DFT results

Task: estimate the PET-OMat-S (machine-learned potential) result for CoRu2Fe (P4/mmm, #123).
Answer: formation energy 0.17 eV/atom

Task: estimate the PET-OMAD-S (machine-learned potential) result for Cu4P3S4 (P-1, #2).
Answer: lowest optical phonon at the zone centre (negative if imaginary) 52.66 cm⁻¹

Task: estimate the HSE result for Hf2ZrSiO8 (P-42m, #111).
Answer: formation energy -3.48 eV/atom

Task: estimate the r²SCAN-L result for CaZnAsH (R-3m, #166) (remark: doubtful: it includes the strain energy of another functional's geometry).
Answer: formation energy -0.78 eV/atom